Calculated properties

Within HSE06-D3(BJ)//r²SCAN+rVV10, (tert-butyl)(dimethylamino)dimethylsilane adsorbed on amorphous SiO2 surface with an OH density of 4.1 nm⁻² (slab cell with a surface area of 1.45 nm²) (remark: not checked against measurements; one patch of a glass that a learned potential made; the slab has a lower form) is found to have a molecular adsorption energy, E(surface + molecule) − E(surface) − E(molecule) of -1.14 eV.